Computed values

With r²SCAN, we obtain for Ba8PtSi2O14 (C2/m) an electrons per atom (filled shells, Ba 5p) of 5.9, a band centre from the valence band top (filled shells, Ba 5p) of -11.61 eV, an electrons per atom (filled shells, Pt 5d) of 7.7, a band centre from the valence band top (filled shells, Pt 5d) of -3.32 eV, an electrons per atom (filled shells, Si 3p) of 0.9 and a band centre from the valence band top (filled shells, Si 3p) of -4.56 eV.
Calculations on Ca2Ge2Bi (#127) with r2SCAN+rVV10 yield an electrons per atom (filled shells, Ge 4s) of 1.6, a band centre from the Fermi level (filled shells, Ge 4s) of -8.29 eV, an electrons per atom (filled shells, Ge 4p) of 3.4, a band centre from the Fermi level (filled shells, Ge 4p) of -2.38 eV, an electrons per atom (filled shells, Bi 6s) of 1.9 and a band centre from the Fermi level (filled shells, Bi 6s) of -11.04 eV.
Calculations on Hf4InGe7 (I-4m2) with r²SCAN yield an electrons per atom (filled shells, Ge 4s) of 1.3, a band centre from the Fermi level (filled shells, Ge 4s) of -9.06 eV, an electrons per atom (filled shells, Ge 4p) of 2.7 and a band centre from the Fermi level (filled shells, Ge 4p) of -3.81 eV.
With r²SCAN, we obtain for Ra2YbSnO6 (#225) an electrons per atom (filled shells, Sn 5p) of 0.9, a band centre from the Fermi level (filled shells, Sn 5p) of -3.41 eV, an electrons per atom (filled shells, O 2p) of 5.1 and a band centre from the Fermi level (filled shells, O 2p) of -1.51 eV.
Calculations on Ag2SnSeS2 (Cmc21) with r2SCAN+rVV10 yield an electrons per atom (filled shells, Ag 4d) of 9.8, a band centre from the valence band top (filled shells, Ag 4d) of -3.18 eV, an electrons per atom (filled shells, Sn 5s) of 1.2, a band centre from the valence band top (filled shells, Sn 5s) of -8.71 eV, an electrons per atom (filled shells, Sn 5p) of 2.0 and an electrons per atom (filled shells, Se 4p) of 4.6.
With r²SCAN, we obtain for SrBe2H6 (#12) an electrons per atom (filled shells, H 1s) of 1.2 and a band centre from the valence band top (filled shells, H 1s) of -2.08 eV.
With r²SCAN, we obtain for Sc6GeAs3S2 (C2/m) an electrons per atom (filled shells, Sc 3d) of 1.8, a band centre from the Fermi level (filled shells, Sc 3d) of -2.98 eV, an electrons per atom (filled shells, Ge 4s) of 1.4, a band centre from the Fermi level (filled shells, Ge 4s) of -8.46 eV, an electrons per atom (filled shells, Ge 4p) of 3.4 and a band centre from the Fermi level (filled shells, Ge 4p) of -1.90 eV.
Calculations on Ti5GeSb3 (#193) with r²SCAN yield an electrons per atom (filled shells, Ti 3d) of 3.1, a band centre from the Fermi level (filled shells, Ti 3d) of -1.98 eV, an electrons per atom (filled shells, Ge 4s) of 1.4, a band centre from the Fermi level (filled shells, Ge 4s) of -9.47 eV, an electrons per atom (filled shells, Ge 4p) of 3.0 and a band centre from the Fermi level (filled shells, Ge 4p) of -3.75 eV.
Calculations on CaAu2Zn2Ga (#164) with r²SCAN yield an electrons per atom (filled shells, Ga 4p) of 3.0 and a band centre from the Fermi level (filled shells, Ga 4p) of -3.65 eV.
Calculations on Rb3GdF6 (#5) with r²SCAN yield an electrons per atom (filled shells, F 2p) of 5.7 and a band centre from the valence band top (filled shells, F 2p) of -1.39 eV.
With r2SCAN+U, we obtain for WP4O12 (#15) an electrons per atom (filled shells, W 5d) of 3.5, a band centre from the valence band top (filled shells, W 5d) of -3.81 eV, an electrons per atom (filled shells, P 3p) of 1.1, a band centre from the valence band top (filled shells, P 3p) of -7.02 eV, an electrons per atom (filled shells, O 2p) of 4.9 and a band centre from the valence band top (filled shells, O 2p) of -4.47 eV.
With r²SCAN, we obtain for YCrPaO6 (#149) an electrons per atom (filled shells, Y 4d) of 1.2, a band centre from the valence band top (filled shells, Y 4d) of -3.28 eV, an electrons per atom (filled shells, Cr 3d) of 3.9, a band centre from the valence band top (filled shells, Cr 3d) of -2.88 eV, an electrons per atom (filled shells, Pa 6d) of 1.5 and a band centre from the valence band top (filled shells, Pa 6d) of -3.68 eV.
With r2SCAN+rVV10, we obtain for C24H20BCs (I-42m) an electrons per atom (filled shells, H 1s) of 0.7 and a band centre from the valence band top (filled shells, H 1s) of -5.28 eV.
Calculations on YMnRhGe2 (#119) with r²SCAN yield an electrons per atom (filled shells, Ge 4s) of 1.3, a band centre from the Fermi level (filled shells, Ge 4s) of -9.52 eV, an electrons per atom (filled shells, Ge 4p) of 3.1 and a band centre from the Fermi level (filled shells, Ge 4p) of -3.57 eV.
With r²SCAN, we obtain for MgHfCoPt (#216) an electrons per atom (filled shells, Hf 5d) of 3.3, a band centre from the Fermi level (filled shells, Hf 5d) of -2.75 eV, an electrons per atom (filled shells, Co 3d) of 7.9, a band centre from the Fermi level (filled shells, Co 3d) of -2.03 eV, an electrons per atom (filled shells, Pt 5d) of 9.0 and a band centre from the Fermi level (filled shells, Pt 5d) of -4.14 eV.
With r2SCAN+rVV10, we obtain for ordered Cs0.5Rb0.5AlI4 (#148) an electrons per atom (filled shells, Cs 5p) of 6.0, a band centre from the valence band top (filled shells, Cs 5p) of -7.17 eV, an electrons per atom (filled shells, Rb 4p) of 6.0, a band centre from the valence band top (filled shells, Rb 4p) of -9.87 eV, an electrons per atom (filled shells, Al 3p) of 1.7 and an electrons per atom (filled shells, I 5p) of 5.4.
Calculations on TiTa3Ga2C2 (#156) with r²SCAN yield an electrons per atom (filled shells, Ti 3d) of 2.8, a band centre from the Fermi level (filled shells, Ti 3d) of -2.74 eV, an electrons per atom (filled shells, Ta 5d) of 3.9, a band centre from the Fermi level (filled shells, Ta 5d) of -3.64 eV, an electrons per atom (filled shells, Ga 4s) of 1.1 and a band centre from the Fermi level (filled shells, Ga 4s) of -6.69 eV.
Calculations on Sc3RuPt2Ge3 (#38) with r²SCAN yield an electrons per atom (filled shells, Ge 4s) of 1.4, a band centre from the Fermi level (filled shells, Ge 4s) of -9.50 eV, an electrons per atom (filled shells, Ge 4p) of 3.1 and a band centre from the Fermi level (filled shells, Ge 4p) of -3.52 eV.
With r2SCAN+rVV10, we obtain for Hg2GeS4 (#121) an electrons per atom (filled shells, Hg 5d) of 9.9, a band centre from the valence band top (filled shells, Hg 5d) of -6.09 eV, an electrons per atom (filled shells, Ge 4s) of 1.2, a band centre from the valence band top (filled shells, Ge 4s) of -10.16 eV, an electrons per atom (filled shells, Ge 4p) of 2.2 and an electrons per atom (filled shells, S 3p) of 4.8.
With r²SCAN, we obtain for K2BaCd2O4 (#12) an electrons per atom (filled shells, O 2p) of 5.3 and a band centre from the valence band top (filled shells, O 2p) of -1.14 eV.
With r²SCAN, we obtain for MgHfTi (#129) an electrons per atom (filled shells, Hf 5d) of 3.4, a band centre from the Fermi level (filled shells, Hf 5d) of -1.48 eV, an electrons per atom (filled shells, Ti 3d) of 2.8 and a band centre from the Fermi level (filled shells, Ti 3d) of -1.27 eV.
With r2SCAN+rVV10, we obtain for Tl3Pb2NpTe6 (C2/m) an electrons per atom (filled shells, Tl 6s) of 1.9, a band centre from the Fermi level (filled shells, Tl 6s) of -4.62 eV, an electrons per atom (filled shells, Tl 6p) of 1.2, an electrons per atom (filled shells, Pb 6s) of 1.9, a band centre from the Fermi level (filled shells, Pb 6s) of -7.25 eV and an electrons per atom (filled shells, Pb 6p) of 1.8.
Calculations on NiRh4CuGa2 (#123) with r²SCAN yield an electrons per atom (filled shells, Ga 4s) of 1.2, a band centre from the Fermi level (filled shells, Ga 4s) of -7.23 eV, an electrons per atom (filled shells, Ga 4p) of 2.2 and a band centre from the Fermi level (filled shells, Ga 4p) of -3.91 eV.
With r²SCAN, we obtain for PbCuAsO4 (P-1) an electrons per atom (filled shells, As 4s) of 0.6, a band centre from the valence band top (filled shells, As 4s) of -10.08 eV, an electrons per atom (filled shells, As 4p) of 1.2, a band centre from the valence band top (filled shells, As 4p) of -6.31 eV, an electrons per atom (filled shells, O 2p) of 5.0 and a band centre from the valence band top (filled shells, O 2p) of -4.20 eV.
With r²SCAN, we obtain for Sc5O7 (C2/m) an electrons per atom (filled shells, Sc 3d) of 1.3, a band centre from the Fermi level (filled shells, Sc 3d) of -6.00 eV, an electrons per atom (filled shells, O 2p) of 5.0 and a band centre from the Fermi level (filled shells, O 2p) of -6.06 eV.
With r²SCAN, we obtain for Nb3Pd2Cu (#123) an electrons per atom (filled shells, Nb 4d) of 4.3, a band centre from the Fermi level (filled shells, Nb 4d) of -2.19 eV, an electrons per atom (filled shells, Pd 4d) of 9.1, a band centre from the Fermi level (filled shells, Pd 4d) of -3.69 eV, an electrons per atom (filled shells, Cu 3d) of 9.6 and a band centre from the Fermi level (filled shells, Cu 3d) of -3.50 eV.
With r²SCAN, we obtain for Sr2Rh4AuSn3 (#115) an electrons per atom (filled shells, Sn 5p) of 2.8 and a band centre from the Fermi level (filled shells, Sn 5p) of -3.05 eV.
With r²SCAN, we obtain for Hf2NiSb (P21/m) an electrons per atom (filled shells, Hf 5d) of 3.1, a band centre from the Fermi level (filled shells, Hf 5d) of -2.29 eV, an electrons per atom (filled shells, Ni 3d) of 8.8, a band centre from the Fermi level (filled shells, Ni 3d) of -2.47 eV, an electrons per atom (filled shells, Sb 5s) of 1.5 and a band centre from the Fermi level (filled shells, Sb 5s) of -10.63 eV.
Calculations on La2Rh2Zn (Immm) with r²SCAN yield an electrons per atom (filled shells, La 5d) of 2.2, a band centre from the Fermi level (filled shells, La 5d) of -2.33 eV, an electrons per atom (filled shells, La 4f) of 0.2, a band centre from the Fermi level (filled shells, La 4f) of -1.93 eV, an electrons per atom (filled shells, Rh 4d) of 8.4 and a band centre from the Fermi level (filled shells, Rh 4d) of -2.36 eV.
With r2SCAN+rVV10, we obtain for IrSb3S6 (P21/m) an electrons per atom (filled shells, Ir 5d) of 7.6, a band centre from the valence band top (filled shells, Ir 5d) of -2.96 eV, an electrons per atom (filled shells, Sb 5s) of 1.9, a band centre from the valence band top (filled shells, Sb 5s) of -8.82 eV, an electrons per atom (filled shells, Sb 5p) of 2.4 and an electrons per atom (filled shells, S 3p) of 4.5.
With r2SCAN+rVV10, we obtain for PbBi4S7 (#8) an electrons per atom (filled shells, S 3p) of 4.7 and a band centre from the valence band top (filled shells, S 3p) of -2.25 eV.
With r²SCAN, we obtain for Sc3P2 (#62) an electrons per atom (filled shells, Sc 3d) of 1.9, a band centre from the Fermi level (filled shells, Sc 3d) of -2.20 eV, an electrons per atom (filled shells, P 3p) of 4.1 and a band centre from the Fermi level (filled shells, P 3p) of -3.54 eV.